Relaxed structures from a DFT study of In on Hf's site near the interface of amorphous HfO2 on amorphous InGaZn4O7

They can include metastable forms and reference structures, such as a clean host or a free molecule. Learned potentials proposed many of the starting structures, and made any amorphous part.

A periodic cell (Ga11Hf39In12O157Zn44, charge -1), relaxed in r2SCAN:
263
Lattice="11 0 0 0 11 0 0 0 26.5684" pbc="T T T"
O 3.092 6.55 0.483
O 0.027 7.072 0.692
O 6.529 8.936 0.831
In 1.542 2.652 0.858
Zn 10.992 10.979 0.894
O 9.701 9.535 1.007
Zn 7.388 7.195 1.121
Zn 2.789 8.395 1.104
O 1.832 10.06 1.077
O 1.454 4.624 1.4
O 6.205 5.645 1.35
O 5.322 0.058 1.548
Zn 5.955 1.918 1.465
In 7.867 10.484 1.549
Zn 3.36 0.17 1.861
Zn 4.38 6.02 1.855
O 10.857 1.69 1.994
Zn 10.166 7.941 2.231
O 7.793 1.448 2.312
O 2.637 1.889 2.476
Zn 5.457 9.241 2.538
O 4.135 7.896 2.636
O 5.411 3.301 2.694
O 8.88 4.158 2.701
Zn 6.913 4.454 2.724
Ga 9.276 2.389 2.764
O 8.406 7.303 2.828
Zn 1.449 5.244 3.181
O 3.443 5.513 3.581
O 7.03 9.95 3.562
Zn 0.972 1.86 3.691
O 0.089 6.504 3.72
In 3.696 3.27 3.756
O 3.974 10.55 3.84
O 10.288 9.167 3.966
In 9.014 5.735 4.152
Zn 5.742 0.281 4.324
O 1.671 3.582 4.39
Ga 3.7 7.209 4.368
O 9.94 1.87 4.498
Zn 8.194 8.707 4.477
O 2.203 8.364 4.604
O 7.067 4.887 4.661
Zn 10.124 10.944 4.697
Ga 0.42 7.944 4.825
O 1.292 0.334 5.063
O 4.939 2.054 5.053
Ga 2.766 10.082 5.096
Zn 6.293 3.359 5.456
O 5.06 7.46 5.559
O 8.222 7.212 5.703
Zn 0.946 4.649 5.914
O 9.963 4.934 5.883
Zn 9.499 3.039 6.091
Zn 6.466 6.161 6.086
O 8.879 10.401 6.093
O 6.009 10.849 6.313
O 2.191 5.985 6.465
Ga 1.155 1.329 6.644
O 0.025 7.911 6.606
O 7.716 2.408 6.72
Zn 5.349 8.996 6.725
Zn 4.626 1.227 6.772
O 3.39 9.675 6.812
Ga 7.657 0.495 6.928
O 0.387 2.952 6.917
O 5.318 4.53 6.877
In 9.413 6.546 7.344
O 2.807 1.191 7.445
Zn 10.137 9.544 7.365
Zn 3.64 5.224 7.478
O 0.118 0.233 7.71
Zn 1.804 7.449 7.71
O 7.609 5.487 7.994
O 6.312 8.307 8.317
In 6.56 3.619 8.403
Ga 2.656 10.423 8.436
O 5.227 1.979 8.484
O 7.681 0.227 8.738
Zn 0.628 3.856 8.706
O 10.695 5.564 8.728
O 9.377 8.367 8.764
O 1.482 9.02 8.824
O 2.584 4.087 8.918
O 3.485 6.841 8.879
Zn 3.299 2.303 9.209
Ga 0.232 0.882 9.446
Zn 4.612 8.317 9.437
Zn 5.731 0.521 9.633
In 6.714 6.413 9.622
O 4.191 10.213 9.573
O 2.026 0.693 9.844
O 10.668 2.556 9.801
In 7.679 9.303 9.804
O 5.349 4.827 10.035
In 10.951 8.916 10.321
Zn 8.27 1.292 10.446
O 7.369 3.056 10.392
O 10.09 10.849 10.399
In 3.299 5.445 10.46
Ga 10.271 5.872 10.47
O 6.039 7.957 10.846
O 8.421 6.069 10.88
O 4.081 2.024 11.025
O 0.531 7.07 11.059
O 6.89 10.942 11.097
Zn 5.582 3.279 11.36
O 8.931 8.828 11.501
In 3.322 10.909 11.521
Zn 8.405 4.204 11.629
O 10.405 4.492 11.706
Zn 10.742 2.564 11.77
O 1.575 9.707 11.9
O 2.269 4.521 12.056
O 3.717 6.822 12.105
Zn 2.056 7.87 12.187
O 9.068 1.533 12.333
Zn 9.403 10.567 12.286
Zn 2.729 2.591 12.371
Zn 8.316 7.342 12.551
Ga 5.164 7.89 12.594
O 4.724 9.681 12.569
O 1.011 1.712 12.915
Zn 6.388 10.727 12.963
Zn 0.549 5.37 13.074
O 5.126 3.944 13.15
O 3.709 0.858 13.446
O 6.567 6.978 13.404
O 8.147 4.024 13.541
Zn 3.456 5.038 13.592
Zn 1.05 10.751 13.677
O 6.534 1.56 13.803
O 1.394 7.022 13.783
Ga 8.273 2.201 13.937
O 9.561 6.576 13.855
O 10.214 9.876 13.902
Zn 6.453 5.037 13.951
O 7.207 9.554 14.294
O 2.912 3.117 14.353
Zn 10.749 8.019 14.374
O 10.903 4.152 14.577
Zn 4.073 10.191 14.592
Hf 4.782 2.18 14.667
O 4.547 8.144 14.701
O 2.195 9.6 14.834
Hf 1.087 2.559 14.937
O 9.369 1.462 15.228
Hf 9.242 5.131 15.282
O 3.122 5.666 15.402
Hf 2.61 7.622 15.431
Hf 8.793 10.249 15.43
Hf 6.539 7.805 15.543
O 1.015 0.72 15.567
O 7.245 5.824 15.576
O 4.747 0.631 16.017
O 5.071 3.691 16.03
O 8.487 8.277 16.127
O 8.147 3.635 16.203
O 0.68 7.851 16.172
O 7.531 0.414 16.534
O 1.79 3.184 16.728
O 10.291 9.894 16.699
Hf 1.347 10.164 16.868
O 9.751 5.921 17.019
O 5.429 6.591 17.011
O 5.899 9.087 17.028
Hf 3.343 4.529 17.086
O 2.969 8.75 17.139
Hf 8.69 1.997 17.338
Hf 6.613 4.719 17.366
Hf 10.158 7.894 17.525
Hf 5.838 0.057 17.651
O 1.969 0.591 18.087
O 10.239 3.415 18.083
O 2.95 6.205 18.206
Hf 4.49 7.911 18.201
O 10.181 0.94 18.335
O 7.311 3.001 18.436
O 4.893 4.314 18.438
Hf 0.934 2.21 18.485
O 7.699 5.854 18.724
O 0.529 9.188 18.681
O 8.813 8.654 18.928
O 7.553 0.478 18.979
O 2.341 3.765 19.025
O 4.723 9.889 18.984
Hf 9.578 5.067 19.133
O 0.13 6.574 19.064
O 5.097 1.501 19.151
Hf 9.302 10.601 19.652
O 5.623 7.409 19.858
Hf 4.228 3.249 20.013
Hf 1.818 5.655 19.954
Hf 7.658 7.629 20.272
Hf 7.256 2.117 20.448
O 0.773 1.961 20.515
O 8.719 3.68 20.504
O 2.772 7.558 20.518
Hf 1.174 8.942 20.502
Hf 4.446 0.049 20.57
O 0.025 4.62 20.683
O 2.484 10.41 20.834
O 9.025 1.189 20.929
O 9.027 6.389 20.899
O 3.369 4.798 21.047
O 5.897 3.601 21.068
O 10.793 10.334 21.1
O 3.471 1.752 21.239
O 8.137 9.516 21.164
O 6.21 0.607 21.459
Hf 10.197 2.759 21.516
Hf 4.643 7.471 21.696
O 4.893 9.507 21.826
O 0.097 7.876 21.952
Hf 1.78 0.894 22.079
O 6.74 7.772 22.245
O 1.461 5.874 22.272
Hf 10.279 5.893 22.409
Hf 6.743 9.99 22.602
O 7.595 2.601 22.703
O 5.023 5.774 22.676
O 1.782 3.033 22.947
O 10.921 1.215 23.012
Hf 6.475 4.256 23.019
Hf 3.011 4.604 23.026
Hf 10.123 10.13 23.101
O 10.301 3.959 23.182
O 1.329 9.753 23.206
O 3.502 7.886 23.335
O 8.195 5.622 23.386
O 8.325 0.029 23.479
Hf 1.532 7.65 23.479
O 4.668 3.479 23.681
O 2.67 0.767 23.937
O 9.123 8.472 23.854
Hf 7.432 7.32 24.305
O 5.652 0.733 24.408
O 10.889 6.598 24.414
O 6.321 9.075 24.491
Hf 7.711 1.594 24.618
Hf 0.486 2.579 24.584
O 2.518 5.829 24.604
Zn 9.146 4.26 24.896
Hf 4.058 2.04 25.004
O 7.245 3.693 24.986
O 9.518 2.169 25.108
O 10.715 10.122 25.088
O 5.941 6.197 25.191
In 4.14 7.147 25.225
O 1.43 8.279 25.438
Hf 2.013 10.369 25.354
O 2.38 3.162 25.532
Hf 10.21 8.255 25.723
O 10.966 4.219 25.763
O 8.462 7.212 26.05
O 3.87 9.066 25.965
Hf 5.531 10.352 26.006
O 0.928 1.087 26.083
O 3.659 0.472 26.25
O 7.357 0.412 26.284
Zn 6.039 4.529 26.294
Hf 1.193 5.771 26.282
O 5.163 2.82 26.495

A periodic cell (Ga11Hf39In12O157Zn44, net moment 1 μB), relaxed in r2SCAN:
263
Lattice="11 0 0 0 11 0 0 0 26.5684" pbc="T T T"
O 4.465 8.684 0.227
O 10.947 7.155 0.575
O 2.89 6.487 0.751
In 1.415 2.525 0.858
O 6.607 8.882 0.885
O 9.629 9.506 0.902
Zn 0.106 10.78 1.029
Zn 7.32 7.058 1.111
O 6.137 5.534 1.337
O 1.855 9.966 1.431
O 5.205 0.002 1.502
Zn 5.867 1.836 1.461
O 1.236 4.478 1.493
Zn 2.771 8.32 1.456
In 7.884 10.496 1.597
O 10.816 1.555 2.033
Zn 4.381 5.996 1.986
Zn 3.326 0.076 2.079
Zn 10.136 7.931 2.19
O 7.752 1.439 2.329
O 2.6 1.849 2.473
O 5.365 3.255 2.629
Zn 5.418 9.177 2.564
O 8.87 4.117 2.69
Zn 6.896 4.373 2.72
Ga 9.262 2.349 2.786
O 8.391 7.256 2.778
O 4.192 7.778 2.902
Zn 1.449 5.181 3.226
O 3.421 5.401 3.648
O 7.016 9.935 3.554
Zn 0.957 1.828 3.709
O 0.087 6.51 3.665
In 3.69 3.205 3.76
O 10.241 9.174 3.913
O 4.002 10.544 3.951
In 9.026 5.709 4.128
Zn 5.781 0.262 4.373
O 1.678 3.512 4.449
O 9.932 1.87 4.524
Zn 8.193 8.69 4.456
O 7.078 4.88 4.644
Ga 3.597 7.033 4.625
O 2.17 8.355 4.587
Zn 10.13 10.938 4.723
Ga 0.384 7.958 4.777
O 4.998 2.048 5.044
O 1.278 0.301 5.084
Ga 2.747 10.034 5.141
Zn 6.336 3.359 5.476
O 8.262 7.201 5.67
O 5.033 7.375 5.729
Zn 1.028 4.689 5.922
O 10.03 4.961 5.87
Zn 9.547 3.068 6.111
Zn 6.513 6.143 6.109
O 8.881 10.384 6.101
O 2.362 6.094 6.277
O 6.011 10.841 6.361
Ga 1.177 1.357 6.635
O 0.073 7.935 6.581
O 7.753 2.42 6.732
Zn 4.671 1.284 6.782
Zn 5.359 8.984 6.751
Ga 7.684 0.502 6.938
O 0.446 2.997 6.931
O 5.334 4.496 6.882
O 3.312 9.529 6.864
In 9.453 6.577 7.332
O 2.843 1.15 7.405
Zn 10.19 9.57 7.375
Zn 3.701 5.301 7.484
Zn 1.969 7.653 7.56
O 0.089 0.307 7.699
O 7.614 5.532 7.969
In 6.578 3.652 8.416
O 6.346 8.347 8.35
O 5.232 2.013 8.504
Ga 2.668 10.467 8.457
O 7.7 0.271 8.749
Zn 0.638 3.888 8.722
O 10.683 5.574 8.731
O 3.488 6.905 8.844
O 9.4 8.392 8.756
O 1.458 9.098 8.82
O 2.601 4.152 8.885
Zn 3.314 2.363 9.207
Ga 0.236 0.929 9.439
Zn 4.636 8.361 9.459
Zn 5.747 0.551 9.64
In 6.735 6.462 9.615
O 4.197 10.256 9.588
O 2.039 0.777 9.83
O 10.67 2.6 9.814
In 7.709 9.347 9.806
O 5.345 4.893 10.024
In 10.957 8.947 10.316
Zn 8.278 1.357 10.43
O 7.373 3.122 10.402
In 3.289 5.515 10.447
O 10.104 10.882 10.385
Ga 10.285 5.92 10.468
O 8.433 6.122 10.879
O 6.054 8 10.863
O 4.081 2.096 11.032
O 0.553 7.109 11.063
O 6.912 10.989 11.101
Zn 5.579 3.357 11.361
O 8.947 8.866 11.503
In 3.327 10.984 11.527
Zn 8.418 4.268 11.639
O 10.42 4.553 11.722
Zn 10.771 2.628 11.775
O 1.584 9.789 11.912
O 2.289 4.591 12.069
O 3.717 6.892 12.09
Zn 2.071 7.953 12.179
O 9.086 1.599 12.3
Zn 9.416 10.627 12.254
Zn 2.75 2.665 12.393
Zn 8.306 7.388 12.554
Ga 5.169 7.949 12.59
O 4.716 9.741 12.579
O 1.024 1.815 12.961
Zn 6.383 10.78 12.952
Zn 0.565 5.448 13.071
O 5.146 4.012 13.158
O 6.556 7.021 13.42
O 3.718 0.939 13.453
O 8.18 4.101 13.56
Zn 3.487 5.12 13.601
Zn 1.05 10.858 13.69
O 6.547 1.615 13.786
O 1.398 7.112 13.778
Ga 8.28 2.271 13.879
O 9.562 6.658 13.874
O 10.215 9.966 13.881
Zn 6.48 5.082 13.983
Zn 10.754 8.116 14.34
O 7.178 9.586 14.282
O 2.954 3.204 14.388
O 10.936 4.261 14.625
Zn 4.08 10.262 14.6
Hf 4.81 2.236 14.675
O 4.529 8.207 14.71
O 2.19 9.71 14.868
Hf 1.137 2.683 14.979
O 9.337 1.526 15.19
Hf 9.284 5.249 15.335
O 3.125 5.749 15.42
Hf 2.591 7.705 15.424
Hf 8.757 10.315 15.383
Hf 6.518 7.843 15.537
O 0.999 0.844 15.593
O 7.27 5.889 15.611
O 4.765 0.689 16.017
O 5.119 3.765 16.03
O 8.479 8.339 16.118
O 8.204 3.748 16.227
O 0.659 7.931 16.16
O 7.537 0.466 16.531
O 10.265 9.986 16.635
O 1.839 3.301 16.8
Hf 1.325 10.27 16.866
O 5.388 6.578 17.014
O 5.877 9.108 17.011
Hf 3.396 4.62 17.104
O 9.823 6.014 17.108
Hf 8.736 2.06 17.235
O 2.916 8.784 17.178
Hf 6.614 4.721 17.378
Hf 10.123 8.014 17.481
Hf 5.85 0.074 17.665
O 1.959 0.688 18.085
O 10.259 3.506 18.066
Hf 4.469 7.926 18.197
O 10.175 1.023 18.292
O 7.258 2.881 18.34
O 2.964 6.22 18.271
Hf 0.921 2.297 18.513
O 4.896 4.273 18.493
O 7.704 5.826 18.741
O 0.366 9.369 18.657
O 8.765 8.669 18.916
O 7.518 0.309 18.993
O 4.736 9.886 18.974
O 5.102 1.496 19.208
O 2.328 3.795 19.205
Hf 9.589 5.108 19.179
O 0.258 6.807 19.281
Hf 9.372 10.607 19.575
O 5.657 7.419 19.81
Hf 4.199 3.237 20.09
Hf 1.852 5.672 20.055
Hf 7.222 2.002 20.321
Hf 7.677 7.668 20.278
O 8.658 3.647 20.39
Hf 1.098 8.781 20.394
O 0.651 1.998 20.52
O 2.786 7.577 20.527
O 2.414 10.311 20.597
Hf 4.376 10.977 20.568
O 10.963 4.66 20.731
O 8.999 1.132 20.844
O 9 6.397 20.941
O 5.901 3.412 21.127
O 10.894 10.352 21.059
O 3.349 1.674 21.193
O 3.58 5.017 21.157
O 8.371 9.516 21.286
O 6.188 0.519 21.424
Hf 10.031 2.75 21.566
Hf 4.704 7.379 21.647
Hf 1.599 0.728 21.854
O 4.737 9.442 21.894
O 6.731 7.975 22.145
O 10.979 7.989 22.081
O 1.4 5.964 22.288
Hf 10.237 5.902 22.467
O 5.763 5.881 22.599
O 7.868 2.54 22.676
Hf 6.656 10.019 22.675
Hf 9.935 9.862 22.867
O 10.862 1.171 22.951
O 1.777 3.289 22.98
Hf 6.553 4.083 22.992
O 1.608 9.726 23.04
Hf 2.983 4.745 23.129
O 10.322 3.95 23.204
O 3.539 7.212 23.278
O 8.291 5.495 23.463
Hf 1.558 7.695 23.517
O 8.317 10.892 23.543
O 4.633 3.522 23.653
O 2.374 1.006 23.8
O 8.866 8.272 23.785
Hf 7.114 7.086 24.097
O 5.736 0.651 24.246
Hf 0.563 2.501 24.485
O 10.964 6.73 24.514
O 6.126 8.95 24.488
Hf 7.792 1.517 24.628
O 2.404 5.672 24.848
O 10.792 9.689 24.79
Hf 4.048 1.938 24.857
Zn 9.152 4.153 24.906
O 7.202 3.563 24.983
Hf 1.847 10.443 25.028
O 9.568 2.103 25.105
O 5.699 6.065 25.228
O 2.23 8.449 25.32
In 3.953 7.097 25.477
O 2.395 2.916 25.624
Hf 9.843 8.11 25.657
O 3.677 0.052 25.775
O 10.984 4.116 25.756
O 8.182 7.035 25.933
Hf 5.58 10.275 25.974
O 0.812 0.892 26.071
O 7.327 0.347 26.296
Zn 5.916 4.397 26.265
O 5.108 2.612 26.4
Hf 1.085 5.669 26.422

A periodic cell (Ga11Hf39In12O157Zn44, charge +1), relaxed in r2SCAN:
263
Lattice="11 0 0 0 11 0 0 0 26.5684" pbc="T T T"
O 4.761 8.617 0.283
O 10.963 7.202 0.598
O 2.901 6.537 0.736
O 6.159 8.618 0.808
In 1.397 2.548 0.863
O 9.543 9.532 0.943
Zn 0.057 10.795 1.007
Zn 7.31 6.922 1.113
O 6.082 5.462 1.348
O 1.858 9.971 1.335
Zn 5.811 1.855 1.481
O 1.253 4.507 1.483
Zn 2.68 8.295 1.537
O 5.296 10.968 1.476
In 7.819 10.561 1.625
Zn 3.355 0.086 1.967
O 10.791 1.567 2.031
Zn 4.348 5.981 2.005
Zn 10.085 7.948 2.201
O 7.72 1.493 2.347
O 2.6 1.827 2.452
O 5.341 3.227 2.689
O 8.856 4.142 2.693
Zn 6.875 4.337 2.746
O 8.333 7.269 2.742
Ga 9.254 2.376 2.801
Zn 5.326 9.189 2.769
O 4.116 7.761 2.91
Zn 1.398 5.184 3.23
O 7 9.932 3.523
Zn 0.946 1.812 3.69
O 3.38 5.39 3.654
O 0.05 6.53 3.658
In 3.645 3.202 3.778
O 10.221 9.188 3.916
O 4.017 10.528 3.891
In 8.982 5.742 4.13
Zn 5.772 0.332 4.368
O 1.632 3.507 4.429
O 9.918 1.875 4.53
O 2.145 8.373 4.581
Zn 8.203 8.777 4.552
O 7.053 4.884 4.653
Ga 3.536 7.001 4.671
Zn 10.142 10.954 4.735
Ga 0.362 7.968 4.779
O 1.289 0.315 5.072
O 4.951 2.053 5.07
Ga 2.754 10.047 5.115
Zn 6.301 3.365 5.489
O 8.24 7.217 5.666
O 5.019 7.391 5.697
Zn 1 4.695 5.914
O 10.008 4.977 5.86
Zn 9.528 3.085 6.112
Zn 6.485 6.151 6.116
O 8.856 10.357 6.074
O 2.357 6.101 6.256
O 6.017 10.843 6.323
Ga 1.167 1.375 6.628
O 0.056 7.928 6.58
O 7.738 2.419 6.718
Zn 5.345 8.987 6.749
Zn 4.66 1.258 6.802
O 3.339 9.584 6.834
Ga 7.679 0.504 6.93
O 0.435 3.016 6.923
O 5.314 4.507 6.885
In 9.431 6.58 7.335
O 2.823 1.172 7.409
Zn 10.195 9.574 7.384
Zn 3.68 5.296 7.501
Zn 1.92 7.627 7.587
O 0.043 0.338 7.668
O 7.599 5.535 7.962
O 6.333 8.345 8.338
In 6.562 3.655 8.419
Ga 2.665 10.476 8.445
O 5.225 2.01 8.505
O 7.693 0.268 8.737
Zn 0.625 3.89 8.724
O 10.687 5.587 8.72
O 9.39 8.393 8.748
O 3.456 6.912 8.838
O 1.427 9.124 8.777
O 2.589 4.158 8.885
Zn 3.299 2.366 9.208
Ga 0.222 0.932 9.421
Zn 4.628 8.357 9.451
In 6.734 6.46 9.619
O 4.186 10.254 9.579
Zn 5.737 0.556 9.652
O 2.023 0.774 9.821
O 10.66 2.601 9.81
In 7.704 9.348 9.8
O 5.334 4.897 10.016
In 10.956 8.953 10.318
Zn 8.277 1.361 10.421
O 7.368 3.126 10.397
O 10.092 10.881 10.366
In 3.279 5.519 10.452
Ga 10.291 5.924 10.463
O 8.438 6.121 10.873
O 6.051 8.005 10.853
O 4.078 2.092 11.024
O 0.57 7.112 11.039
O 6.914 10.99 11.094
Zn 5.576 3.357 11.358
O 8.949 8.866 11.496
In 3.321 10.983 11.522
Zn 8.426 4.266 11.635
O 10.429 4.555 11.714
Zn 10.78 2.627 11.771
O 1.578 9.788 11.901
O 2.294 4.587 12.076
O 3.719 6.895 12.082
Zn 2.073 7.955 12.174
Zn 9.415 10.629 12.244
O 9.091 1.601 12.289
Zn 2.758 2.662 12.4
Zn 8.312 7.388 12.55
Ga 5.171 7.95 12.585
O 4.715 9.742 12.571
Zn 6.384 10.779 12.946
O 1.029 1.817 12.966
Zn 0.573 5.441 13.07
O 5.153 4.009 13.156
O 3.727 0.943 13.447
O 6.559 7.02 13.411
O 8.191 4.101 13.558
Zn 3.497 5.116 13.603
Zn 1.048 10.863 13.691
O 6.556 1.612 13.781
O 1.4 7.11 13.77
Ga 8.288 2.27 13.869
O 9.568 6.658 13.868
O 10.219 9.97 13.871
Zn 6.492 5.08 13.975
Zn 10.758 8.119 14.328
O 7.18 9.584 14.277
O 2.966 3.204 14.398
O 10.947 4.263 14.628
Zn 4.084 10.263 14.594
Hf 4.822 2.231 14.674
O 4.534 8.207 14.705
O 2.194 9.715 14.862
Hf 1.149 2.686 14.983
O 9.342 1.526 15.183
Hf 9.296 5.253 15.333
O 3.135 5.751 15.42
Hf 2.594 7.706 15.412
Hf 8.759 10.318 15.372
Hf 6.523 7.841 15.526
O 1.006 0.85 15.603
O 7.28 5.889 15.606
O 4.774 0.685 16.015
O 5.14 3.764 16.031
O 8.486 8.338 16.108
O 8.222 3.753 16.233
O 0.664 7.935 16.151
O 7.544 0.467 16.528
O 10.267 9.991 16.626
O 1.855 3.299 16.808
Hf 1.33 10.268 16.863
O 5.399 6.568 17.011
O 5.885 9.101 17.007
Hf 3.415 4.615 17.096
O 9.835 6.014 17.116
Hf 8.753 2.055 17.226
O 2.918 8.773 17.173
Hf 6.625 4.718 17.372
Hf 10.12 8.02 17.462
Hf 5.86 0.066 17.659
O 1.974 0.673 18.095
O 10.279 3.502 18.072
Hf 4.475 7.922 18.186
O 10.188 1.022 18.292
O 7.275 2.877 18.337
O 2.977 6.206 18.274
Hf 0.941 2.287 18.514
O 4.913 4.265 18.496
O 0.36 9.373 18.655
O 7.719 5.834 18.755
O 8.771 8.661 18.907
O 7.531 0.295 18.989
O 4.74 9.879 18.971
O 5.119 1.487 19.213
O 2.346 3.779 19.219
Hf 9.609 5.095 19.178
O 0.29 6.816 19.309
Hf 9.391 10.598 19.57
O 5.662 7.399 19.798
Hf 1.88 5.666 20.046
Hf 4.215 3.224 20.089
Hf 7.69 7.621 20.237
Hf 7.237 1.992 20.302
O 8.668 3.641 20.393
Hf 1.1 8.758 20.381
O 0.667 1.985 20.527
O 2.802 7.568 20.53
O 2.432 10.283 20.637
Hf 4.391 10.961 20.572
O 10.979 4.651 20.734
O 9.011 1.126 20.839
O 9.023 6.38 20.944
O 5.917 3.391 21.14
O 10.912 10.341 21.06
O 3.367 1.659 21.201
O 3.604 5.015 21.163
O 8.405 9.499 21.282
O 6.212 0.505 21.421
Hf 10.045 2.739 21.562
Hf 4.723 7.362 21.635
Hf 1.615 0.72 21.86
O 4.779 9.418 21.883
O 6.769 7.937 22.118
O 0 7.977 22.094
O 1.412 5.959 22.302
Hf 10.263 5.893 22.455
O 5.787 5.872 22.618
Hf 6.734 9.978 22.604
O 7.902 2.533 22.694
Hf 9.995 9.854 22.883
O 10.877 1.166 22.964
O 1.807 3.276 22.99
Hf 6.564 4.072 22.994
Hf 2.996 4.751 23.126
O 1.541 9.734 23.085
O 10.344 3.941 23.205
O 3.558 7.187 23.269
O 8.319 5.495 23.493
Hf 1.586 7.689 23.529
O 8.346 10.879 23.53
O 4.645 3.54 23.672
O 2.4 0.982 23.821
O 8.896 8.268 23.795
Hf 7.135 7.087 24.084
O 5.736 0.716 24.275
O 6.152 8.976 24.448
Hf 0.566 2.514 24.486
Hf 7.825 1.513 24.594
O 0 6.756 24.556
Hf 4.026 1.969 24.86
Zn 9.154 4.152 24.904
O 2.414 5.679 24.855
O 10.796 9.713 24.865
O 7.199 3.545 24.986
O 9.577 2.111 25.124
Hf 1.851 10.448 25.07
O 5.734 6.074 25.243
O 2.355 8.478 25.306
In 3.981 7.079 25.476
O 2.383 2.939 25.628
Hf 9.841 8.13 25.678
O 3.686 0.076 25.832
O 10.978 4.138 25.76
Hf 5.597 10.34 25.878
O 8.153 7.105 25.967
O 0.812 0.917 26.088
Zn 5.907 4.377 26.248
O 7.373 0.26 26.27
O 5.078 2.615 26.426
Hf 1.077 5.695 26.41
